Task: estimate the SevenNet-0 (machine-learned potential) result for Mg2Sb2O7 (C2/m).
Answer: frequency of the lowest Γ-point optical mode (negative values denote imaginary frequencies) 18.65 cm-1

Q: What does HSE06+D3(BJ) give for sulfur (I4/mmm) (at 3 GPa)?
A: The frequency of the lowest Γ-point optical mode (negative values denote imaginary frequencies) is 208.4 cm-1.

Task: estimate the r2SCAN result for Rb4IrS4 (C2/m) (remark: not the ground state).
Answer: frequency of the lowest Γ-point optical mode (negative values denote imaginary frequencies) 46.60 cm-1

Q: What does r2SCAN give for NaMgSbI6 (P312)?
A: The frequency of the lowest Γ-point optical mode (negative values denote imaginary frequencies) is 30.25 cm-1.

Q: What does PET-OMAD-S (machine-learned potential) give for Pd5Ga (Pmmn)?
A: The frequency of the lowest Γ-point optical mode (negative values denote imaginary frequencies) is 29.93 cm-1.

Q: What does MACE-MPA-0 (machine-learned potential) give for ScAlO3 (R-3)?
A: The frequency of the lowest Γ-point optical mode (negative values denote imaginary frequencies) is 197.1 cm-1.

Q: What does PET-OMat-S (machine-learned potential) give for CoNi2In3 (P-3m1)?
A: The frequency of the lowest Γ-point optical mode (negative values denote imaginary frequencies) is 83.95 cm-1.

Q: What does GFN1-xTB (tight binding) give for HfSi5N8 (I-4)?
A: The frequency of the lowest Γ-point optical mode (negative values denote imaginary frequencies) is 102.0 cm-1.

Q: What does PET-OMat-S (machine-learned potential) give for Mn2InGe (P4/mmm)?
A: The frequency of the lowest Γ-point optical mode (negative values denote imaginary frequencies) is 83.21 cm-1.

Q: What does PET-OMAD-S (machine-learned potential) give for Ba2SbTaO6 (R-3) (at 6 GPa)?
A: The frequency of the lowest Γ-point optical mode (negative values denote imaginary frequencies) is -37.83 cm-1.

Q: What does PET-OMat-S (machine-learned potential) give for ScCoTiSi2 (C2/m)?
A: The frequency of the lowest Γ-point optical mode (negative values denote imaginary frequencies) is 136.8 cm-1.

Task: estimate the MACE-MPA-0 (machine-learned potential) result for PtCuGaCd (F-43m).
Answer: frequency of the lowest Γ-point optical mode (negative values denote imaginary frequencies) 73.37 cm-1

Q: What does PBEsol give for Zr2Co3NiSi4 (P-4m2)?
A: The frequency of the lowest Γ-point optical mode (negative values denote imaginary frequencies) is 121.9 cm-1.

Task: estimate the MACE-MPA-0 (machine-learned potential) result for ordered Ga0.5Al0.5Sb (Cm).
Answer: frequency of the lowest Γ-point optical mode (negative values denote imaginary frequencies) 44.31 cm-1

Q: What does SevenNet-l3i5 (machine-learned potential) give for LaCoSb (I4_1md) (remark: doubtful: it relaxed to a cell whose proportions differ from the given one's by over 8%)?
A: The frequency of the lowest Γ-point optical mode (negative values denote imaginary frequencies) is 32.67 cm-1.

Q: What does r²SCAN+D3(BJ) give for C18H12Br4 (P-1) (at 6 GPa)?
A: The frequency of the lowest Γ-point optical mode (negative values denote imaginary frequencies) is 57.11 cm-1.

Q: What does MACE-MPA-0 (machine-learned potential) give for Ti2TaOs (P4/mmm)?
A: The frequency of the lowest Γ-point optical mode (negative values denote imaginary frequencies) is 111.9 cm-1.

Q: What does optPBE-vdW give for Sc2Se2Te (R3m)?
A: The frequency of the lowest Γ-point optical mode (negative values denote imaginary frequencies) is 55.60 cm-1.

Task: estimate the HSE06 result for Li2SiTe3 (Imm2).
Answer: frequency of the lowest Γ-point optical mode (negative values denote imaginary frequencies) 34.48 cm-1

Task: estimate the MACE-MPA-0 (machine-learned potential) result for V2ZrCo3 (P4/mmm).
Answer: frequency of the lowest Γ-point optical mode (negative values denote imaginary frequencies) 71.96 cm-1

Task: estimate the PBEsol result for Hf2MnCo3 (R-3m).
Answer: frequency of the lowest Γ-point optical mode (negative values denote imaginary frequencies) 124.6 cm-1

Task: estimate the SevenNet-0 (machine-learned potential) result for HoLa2O4Cl (P4/mmm).
Answer: frequency of the lowest Γ-point optical mode (negative values denote imaginary frequencies) 25.59 cm-1

Task: estimate the rev-vdW-DF2 result for ordered In0.5Al0.5Sb (R3m) (-2% biaxial strain in the (0001) plane).
Answer: frequency of the lowest Γ-point optical mode (negative values denote imaginary frequencies) 38.38 cm-1

Task: estimate the PET-MAD-S 1.6 (machine-learned potential) result for Co4AsP3O4 (Cm).
Answer: frequency of the lowest Γ-point optical mode (negative values denote imaginary frequencies) 161.5 cm-1